DFT results

| crystal | symmetry | system | method | remark | energy relative to the Pnma structure [meV/atom] |
|---|---|---|---|---|---|
| Ni2In-type CaH2 | P63/mmc | started as P63/mmc | r²SCAN | - | 60.92 |
| yttrium orthoscandate | P63/mmc | - | r2SCAN+D3(BJ) | - | 32.64 |
| AgTlTe | P4/nmm | - | GGA-PBEsol | - | 14.79 |
| nickel monosilicide | Fm-3m | - | LDA | doubtful: it includes the strain energy of another functional's geometry | 563.0 |
| HfSi | Cmcm | - | HSE | doubtful: it includes the strain energy of another functional's geometry | 8.91 |
| lanthanum yttriate | P21/m | - | r2SCAN+rVV10 | - | 108.2 |
| cubic zirconium(IV) oxide | Fm-3m | - | PET-OMat-S (machine-learned potential) | - | -37.31 |